Simulation summary

Crystal  Case  Functional  Remark  Mean F-Si ICOHP for added F bonded to 1 Si [eV]  Average covalent bond order ICOBI between F and Si for newly added F bonded to 1 Si
β-Si3N4(10-10) after exchange of 0.8 N/nm² for F at a F:N ratio of 3:1, starting from the bare surface  1.32 nm² cell  r2SCAN+rVV10  a rebuilt layer, which a real surface needn't reach; from a provisional projection  -8.89  0.67